Simulation summary

DD-RSH-CAM run on YAG (yttrium aluminum garnet), vanadium substitutional on Al, on the 16a site with 6 O neighbours at a mean 1.92 Å finished: nearest-neighbour V–O distance, charge state +2 = 1.85 Å, V displacement from the ideal lattice site, charge state +2 = 0.00 Å, nearest-neighbour V–O distance, charge state +1 = 1.92 Å, V displacement from the ideal lattice site, charge state +1 = 0.00 Å, nearest-neighbour V–O distance, charge state 0 = 2.00 Å, V displacement from the ideal lattice site, charge state 0 = 0.00 Å
DFT-r2SCAN run on α-tellurium dioxide, vanadium substitutional on Te finished: nearest-neighbour V–O distance, charge state -3 = 1.91 Å, V displacement from the ideal lattice site, charge state -3 = 0.07 Å